DFT results

PBEsol run on CdMnZnS3 [Imm2] finished: distance from zinc to the furthest atom in its first coordination sphere = 2.339 angstrom
PBE run on CdMgO4Zn2 [Amm2], -1% axial strain in the [100] direction finished: distance from zinc to the furthest atom in its first coordination sphere = 2.071 angstrom, average lateral strain = 0.413 %
r2SCAN+D3(BJ) run on SnZnO2 [Pm], at 12 GPa finished: distance from zinc to the furthest atom in its first coordination sphere = 2.066 angstrom, volume change = -13.19 %
r2SCAN run on Mg3S4Zn [C2/m], (010) biaxial strain, ε = +1.2% finished: distance from zinc to the furthest atom in its first coordination sphere = 2.608 angstrom, strain perpendicular to the (010) plane = -0.651 %
PBE run on CdO3Zn2 [Imm2] finished: distance from zinc to the furthest atom in its first coordination sphere = 2.017 angstrom
PBEsol run on HgSeTeZn [P2], (001) biaxial strain, ε = -3% finished: distance from zinc to the furthest atom in its first coordination sphere = 2.773 angstrom, strain perpendicular to the (001) plane = 2.903 %
PBE run on PtSrZn [Ima2], (001) biaxial strain, ε = -0.8% finished: distance from zinc to the furthest atom in its first coordination sphere = 2.755 angstrom, strain perpendicular to the (001) plane = 0.713 %
PBEsol run on Zn4SSe2Te [Pmm2], -1% uniaxial strain along [100] finished: distance from zinc to the furthest atom in its first coordination sphere = 2.573 angstrom, average lateral strain = 0.288 %
LDA run on BeCd4Te8Zn3 [Pm], (100) biaxial strain, ε = +2% finished: distance from zinc to the furthest atom in its first coordination sphere = 2.664 angstrom, strain perpendicular to the (100) plane = -1.717 %
r2SCAN run on HgZn7Te8 [Pm], +1.5% biaxial strain in the (010) plane finished: distance from zinc to the furthest atom in its first coordination sphere = 2.699 angstrom, strain perpendicular to the (010) plane = -1.058 %
PBE run on Ag6ZnSi [Pmm2], +2.25% biaxial strain in the (001) plane finished: distance from zinc to the furthest atom in its first coordination sphere = 3.017 angstrom, strain perpendicular to the (001) plane = -2.096 %
PBEsol run on NaO4Zn [P2/m], -0.75% axial strain in the [010] direction finished: distance from zinc to the furthest atom in its first coordination sphere = 2.103 angstrom, average lateral strain = 0.229 %
r2SCAN run on Zn5SeTe4 [Imm2], +1.5% biaxial strain in the (001) plane finished: distance from zinc to the furthest atom in its first coordination sphere = 2.667 angstrom, strain perpendicular to the (001) plane = -1.728 %
PBEsol run on MgZn3O4 [Cm], -1.2% biaxial strain in the (100) plane finished: distance from zinc to the furthest atom in its first coordination sphere = 1.980 angstrom, strain perpendicular to the (100) plane = 1.238 %
PBEsol run on orthorhombic ZnGeN2 [Pna21], +3% biaxial strain in the (001) plane finished: distance from zinc to the furthest atom in its first coordination sphere = 2.091 angstrom, strain perpendicular to the (001) plane = -1.523 %
PBE run on MnTe2Zn [Cm], (010) biaxial strain, ε = +1.5% finished: distance from zinc to the furthest atom in its first coordination sphere = 2.705 angstrom, strain perpendicular to the (010) plane = -1.212 %
PBE run on SSeTeZn3 [Cm], -1.6% axial strain in the [010] direction finished: distance from zinc to the furthest atom in its first coordination sphere = 2.652 angstrom, average lateral strain = 0.444 %
PBE run on O12Ru2Sr6Zn [C2/m], (001) biaxial strain, ε = +2.25% finished: distance from zinc to the furthest atom in its first coordination sphere = 2.157 angstrom, strain perpendicular to the (001) plane = -1.749 %
PBE run on Cs2LaTe6YZn2 [C2/m], +1% axial strain in the [001] direction finished: distance from zinc to the furthest atom in its first coordination sphere = 2.792 angstrom, average lateral strain = -0.184 %
r2SCAN run on SSeZn2 [Pmn21], (010) biaxial strain, ε = -0.8% finished: distance from zinc to the furthest atom in its first coordination sphere = 2.450 angstrom, strain perpendicular to the (010) plane = 0.653 %
r2SCAN run on MgO10Sn4Zn [Amm2], (001) biaxial strain, ε = -1% finished: distance from zinc to the furthest atom in its first coordination sphere = 2.307 angstrom, strain perpendicular to the (001) plane = 0.768 %
r2SCAN run on CdZn9 [Amm2], (001) biaxial strain, ε = -1.5% finished: distance from zinc to the furthest atom in its first coordination sphere = 3.300 angstrom, strain perpendicular to the (001) plane = 3.213 %
PBEsol run on zinc metasilicate [Cm], (001) biaxial strain, ε = +1% finished: distance from zinc to the furthest atom in its first coordination sphere = 2.131 angstrom, strain perpendicular to the (001) plane = -0.595 %
PBE run on CdZn3Te4 [Amm2] finished: distance from zinc to the furthest atom in its first coordination sphere = 2.714 angstrom
PBEsol run on Pt3Sb2Zn3 [Pmm2] finished: distance from zinc to the furthest atom in its first coordination sphere = 3.140 angstrom
PBE run on ZnSO4 [Pnma] finished: distance from zinc to the furthest atom in its first coordination sphere = 2.332 angstrom
PBEsol run on CdO4SnZn [Imma], -3% axial strain in the [100] direction finished: distance from zinc to the furthest atom in its first coordination sphere = 2.058 angstrom, average lateral strain = 0.896 %
PBE run on MgO2Zn [Cm], +3% axial strain in the [001] direction finished: distance from zinc to the furthest atom in its first coordination sphere = 2.033 angstrom, average lateral strain = -0.991 %
PBEsol run on CdMo2O8Zn [P2], (100) biaxial strain, ε = +0.8% finished: distance from zinc to the furthest atom in its first coordination sphere = 2.368 angstrom, strain perpendicular to the (100) plane = -0.806 %
PBEsol run on Mg2Zn3O5 [Imm2], +1.2% biaxial strain in the (010) plane finished: distance from zinc to the furthest atom in its first coordination sphere = 1.992 angstrom, strain perpendicular to the (010) plane = -1.067 %
r2SCAN run on MgSe2Zn [Cm], (100) biaxial strain, ε = -0.8% finished: distance from zinc to the furthest atom in its first coordination sphere = 2.472 angstrom, strain perpendicular to the (100) plane = 0.757 %
PBE+D3(BJ) run on CdP2S6Zn [C2], (001) biaxial strain, ε = -1% finished: distance from zinc to the furthest atom in its first coordination sphere = 2.547 angstrom, strain perpendicular to the (001) plane = 0.388 %